According to DFT (r2SCAN), In$_{2}$O$_{4}$Sr (space group Fd$\bar{3}$m) has a CBM effective mass of 0.31 m₀.

At the DFT (r2SCAN) level, Bi$_{2}$CsHg$_{2}$ (space group I4/mmm) shows a total magnetic moment per atom of 0.0 μ_B/atom.

At the the Bethe-Salpeter equation (on r2SCAN's bands) level, NbOBr2 (space group C2) shows a BSE binding energy of the lowest singlet exciton of 0.693 eV and a singlet–triplet exchange splitting of the lowest exciton of 274.6 meV.

At the r2SCAN+rVV10 level, Cl$_{4}$EuZn (space group I4$_{1}$/a) (remark: the magnetic order is undecided) shows a maximum magnetic moment on an individual atom of 6.88 Bohr magnetons, a magnetisation μ$_{0M}$ of 0.56 T and an E(lowest non-FM order) − E(FM) of 0.0 meV per magnetic atom.

At the DFT (r2SCAN) level, Br$_{2}$PbSe$_{6}$ (space group C2/m) shows an ε$_{inf}$ of 6.19.

At the r2SCAN+rVV10 level, BaCaHN (space group R$\bar{3}$m) shows a heat of formation of -0.8 eV atom⁻¹.

At the r2SCAN+rVV10 level, BeIBr (space group Pmm2) shows a cell volume per atom of 28 Å3/atom.

At the DFT (r2SCAN) level, CsCl-type CdSr shows a smallest eigenvalue of the plasma frequency tensor of 5.19 eV, a solar absorptance of a flat surface of 33 %, a plasmonic figure of merit −ε′/ε″ at 633 nm of 0.57, a spectral reflectance at 633 nm of 59 % and a visible light transmittance of a 10 nm thick film of 41 %.